With r²SCAN+rVV10, we obtain for hexafluoroacetylacetone (enol) adsorbed on amorphous SiO2 with 4.1 Si-CH3 per nm² (coverage 0.69 per nm², reacted: C6H5O2F6 (with CH3 from the surface, on Si)) (remark: not checked against measurements; one small patch, and a learned potential made the glass; other products may be lower) an E_ads for reactive adsorption from the gas phase (negative if exothermic) of -1.58 eV.

Calculations on Pt(MeCp)Me3 adsorbed on bare Si(100), with buckled dimers (p(2×2)) (coverage 0.85 per nm², reacted: split into PtC8H13 (on Si) and CH3 (on Si), 4 Pt-C bonds opened) with rev-vdW-DF2//r²SCAN+rVV10 (remark: the same calculation in r2SCAN+rVV10 missed its lab check; other products may be lower) yield an E_ads for reactive adsorption from the gas phase (negative if exothermic) of -3.92 eV.